PET-MAD-S 1.6 (machine-learned potential) predicts that AgPd7 (C2/m) has a mixing energy relative to Ag and Pd in the P63/mmc structure of -12.06 meV per atom.